Within r²SCAN+rVV10, BaBeSe2 in #15 is found to have a calculated density of 5.01 g/cc, a ΔE vs. competing phases of 63 meV per atom and a cohesive energy of 4.49 eV atom⁻¹.
Within DFT-r2SCAN, NiRhSi in P-62m is found to have a calculated density of 8.77 g/cc, a ΔE vs. competing phases of 37 meV per atom, a cohesive energy of 5.59 eV atom⁻¹ and a N(EF) of 0.45 per eV per atom.
Within r²SCAN+rVV10, elpasolite Cs2NaScBr6 in #225 is found to have a calculated density of 4.08 g/cc, a ΔE vs. competing phases of -12 meV per atom and a cohesive energy of 3.61 eV atom⁻¹.
Within DFT-r2SCAN, Li5AgO3 in #12 is found to have a calculated density of 3.61 g/cc, a ΔE vs. competing phases of 35 meV per atom and a cohesive energy of 3.80 eV atom⁻¹.
Li2TiF6 in #139 was studied in r²SCAN+rVV10, where its calculated density equals 2.44 g/cc, its ΔE vs. competing phases equals 222 meV per atom and its cohesive energy equals 4.82 eV atom⁻¹.
ArTl2ThN2 in #166 was studied in r²SCAN+rVV10, where its calculated density equals 7.89 g/cc, its ΔE vs. competing phases equals 160 meV per atom and its cohesive energy equals 4.02 eV atom⁻¹.
Within DFT-PBEsol, ThRhSbP in P4/nmm is found to have a calculated density of 9.81 g/cc and a N(EF) of 0.74 per eV per atom.
CrBrClF in #2 was studied in r²SCAN+rVV10, where its calculated density equals 3.68 g/cc, its ΔE vs. competing phases equals 64 meV per atom and its cohesive energy equals 3.73 eV atom⁻¹.
ordered Ba0.2Sr0.8O in #87 was studied in DFT-r2SCAN, where its calculated density equals 5.24 g/cc, its ΔE vs. competing phases equals 20 meV per atom and its cohesive energy equals 5.25 eV atom⁻¹.
Within DFT-r2SCAN, Ni2Cu2Be3Ge in P4/mmm is found to have a calculated density of 6.92 g/cc, a ΔE vs. competing phases of 107 meV per atom, a cohesive energy of 4.20 eV atom⁻¹ and a N(EF) of 0.31 per eV per atom.
Within r²SCAN-D4, ATO-type SiO2 with 6 CH2 bridges is found to have a calculated density of 1.89 g/cc.
Ca26BiS27 in #139 was studied in DFT-r2SCAN, where its calculated density equals 2.79 g/cc, its ΔE vs. competing phases equals 30 meV per atom and its cohesive energy equals 4.88 eV atom⁻¹.
LaAgSi in #194 was studied in DFT-r2SCAN, where its calculated density equals 6.43 g/cc, its cohesive energy equals 4.45 eV atom⁻¹ and its N(EF) equals 0.155 per eV per atom.
Within DFT-r2SCAN, Zn2GeS4 in I-42m is found to have a calculated density of 3.71 g/cc, a ΔE vs. competing phases of 7 meV per atom and a cohesive energy of 3.39 eV atom⁻¹.
Within DFT-r2SCAN, TbCoGe3 in #65 is found to have a calculated density of 8.08 g/cc, a ΔE vs. competing phases of -12 meV per atom and a N(EF) of 0.53 per eV per atom.
Measurements on CdCO3 (R-3c) find a density of 4.96 g/cm³. Within DFT-r2SCAN, otavite (CdCO3) in R-3c is found to have a calculated density of 4.98 g/cc, a ΔE vs. competing phases of -183 meV per atom and a cohesive energy of 4.92 eV atom⁻¹.
Within DFT-r2SCAN, Zn3S2Cl2 in Cm is found to have a calculated density of 3.47 g/cc and a cohesive energy of 2.94 eV atom⁻¹.
Within DFT-r2SCAN, L12 YPd3 in Pm-3m is found to have a calculated density of 9.87 g/cc, a ΔE vs. competing phases of -109 meV per atom, a cohesive energy of 4.99 eV atom⁻¹ and a N(EF) of 0.31 per eV per atom.
MgInAlO4 in #74 was studied in r²SCAN+rVV10, where its calculated density equals 4.94 g/cc, its ΔE vs. competing phases equals 93 meV per atom and its cohesive energy equals 5.47 eV atom⁻¹.
NaCoS2 in #164 was studied in DFT-PBE, where its calculated density equals 3.69 g/cc, its ΔE vs. competing phases equals -21 meV per atom and its cohesive energy equals 3.75 eV atom⁻¹.
AcAuSb in P63/mmc was studied in DFT-r2SCAN, where its calculated density equals 10.30 g/cc, its ΔE vs. competing phases equals 27 meV per atom, its cohesive energy equals 4.25 eV atom⁻¹ and its N(EF) equals 0.05 per eV per atom.
Within DFT-r2SCAN, EuGaSiH in P3m1 is found to have a calculated density of 6.00 g/cc, a ΔE vs. competing phases of -5 meV per atom, a cohesive energy of 3.56 eV atom⁻¹ and a N(EF) of 0.07 per eV per atom.
AuBi in #166 was studied in r²SCAN+rVV10, where its calculated density equals 13.19 g/cc, its cohesive energy equals 3.15 eV atom⁻¹ and its N(EF) equals 0.454 per eV per atom.
Sr3CdF8 in #221 was studied in r²SCAN+rVV10, where its calculated density equals 4.82 g/cc, its ΔE vs. competing phases equals 20 meV per atom and its cohesive energy equals 5.01 eV atom⁻¹.
Within DFT-r2SCAN, MnFeP4 in #10 is found to have a calculated density of 5.01 g/cc and a N(EF) of 0.30 per eV per atom.
Within DFT-r2SCAN, Ca2PtGaC6 in P-6m2 is found to have a calculated density of 5.02 g/cc, a ΔE vs. competing phases of -27 meV per atom, a cohesive energy of 6.23 eV atom⁻¹ and a N(EF) of 0.38 per eV per atom.
Within DFT-r2SCAN, C15 Laves phase BaRh2 is found to have a calculated density of 9.35 g/cc and a N(EF) of 0.795 per eV per atom.
LaNiGa2 in #65 was studied in DFT-PBEsol, where its calculated density equals 7.29 g/cc and its N(EF) equals 0.74 per eV per atom.
Within rev-vdW-DF2, Zn2PtCl8 in #147 is found to have a calculated density of 3.71 g/cc and a ΔE vs. competing phases of 136 meV per atom.
Measurements on CsH (Fm-3m) find a cohesive energy of 1.79 eV per atom (298 K). Measurements on CsH (cubic, Fm-3m) find a density of 3.42 g/cm³ (298 K). Within r²SCAN+rVV10, CsH in #221 is found to have a calculated density of 4.17 g/cc, a ΔE vs. competing phases of -80 meV per atom and a cohesive energy of 1.86 eV atom⁻¹.
Within DFT-r2SCAN, YNiGa in #62 is found to have a calculated density of 6.75 g/cc, a ΔE vs. competing phases of -30 meV per atom, a cohesive energy of 4.53 eV atom⁻¹ and a N(EF) of 0.60 per eV per atom.
Cu2HfI6 in #147 was studied in rev-vdW-DF2, where its calculated density equals 5.81 g/cc and its ΔE vs. competing phases equals 49 meV per atom.